## free pair of neutral oxygen and silicon atoms, lowest-energy state found, classical scattering from the repulsive branch, O incident on Si at rest, as a function of laboratory energy
scalar-relativistic r2SCAN results
remark: not checked against measurements
Sn(E = 157 eV): 147 eV Å²
Sn(E = 471 eV): 232 eV Å²
Sn(E = 1570 eV): 321 eV Å²
Sn(E = 4709 eV): 379 eV Å²

## the gas-phase dissociative electron attachment e⁻ + AlH(NMe2)2 → AlH(NMe2)⁻ + NMe2
CCSD(T)//ωB97X-D3(BJ) results
remark: not checked against measurements
thermochemical reaction threshold ΔE(0 K): 2.87 eV

## H atom transfer from adsorbed CNH to the Al-terminated RuAl(100) surface, leaving CN*
r2SCAN+rVV10//rev-vdW-DF2 results
remark: not checked against measurements
reaction energy with each species adsorbed separately: -0.14 eV

## gas-phase dissociation RuMe(CO) → RuMe + CO
B2GP-PLYP-D3(BJ)//ωB97X-D3(BJ) results
remark: not checked against measurements
bond cleavage energy at 0 K: 2.27 eV

## orthorhombic YNiGa4 [Cmcm], r²SCAN meta-GGA geometry, axes labelled b, c, a from longest to shortest
r²SCAN results
(ρ₀λ)_a, constant mean free path: 13.1 ×10⁻¹⁶ Ω m²
ρλ along the b axis at constant λ: 25.1 ×10⁻¹⁶ Ω m²
ρ₀λ product along c (constant mean free path approximation): 14.2 ×10⁻¹⁶ Ω m²
resistivity scaling figure of merit ρλ (constant-λ approximation, from orientation-averaged σ): 16.0 ×10⁻¹⁶ Ω m²

## clean GaN(10-10), with one Sc atom in the nearest like top site that isn't bonded to the site, reaction NH3(g) → NH2* + H* (dissociative adsorption; NH2 goes to the Ga atom and H to the N atom) at two bonded surface atoms (bare Ga and bare N), 1.32 nm² cell
RPBE//r2SCAN+rVV10 results
remark: not checked against measurements; the adsorbed state is at another site
E_ads before reaction (negative = bound): -1.00 eV

## a-SiO2 (4.1 OH/nm²), band of the antisymmetric C-H stretch of CH3 bonded to N (4 modes per cell) at the reacting site after the step O-H* + O-Hf(NEtMe)3* → (O)2Hf(NEtMe)2* + HNEtMe (earlier: Hf(NEtMe)4 binds at O-H and loses NEtMe as HNEtMe), 1.5 nm² supercell
r2SCAN+rVV10 results
remark: such values missed their lab check in r2SCAN+rVV10; one small patch, and a learned potential made the glass; the product may have lower forms
intensity-weighted ⟨ν̃_harm⟩: 3011 cm^-1
anharmonic frequency (Morse estimate): 2877 cm^-1
harmonic frequency of the deuterated isotopologue (D replacing H): 2228 cm^-1

## H atom transfer from adsorbed CHNH2 to the Al-terminated Al3Ti(110) surface, leaving CNH2*
RPBE//rev-vdW-DF2 results
ETS − EIS, with the adsorbed reactant as initial state: 0.69 eV